- Ga6N3As2Sb (Cm): PBEsol lattice constant a 12.04 Å, b-axis length 3.584 Å, unit-cell edge length c 10.47 Å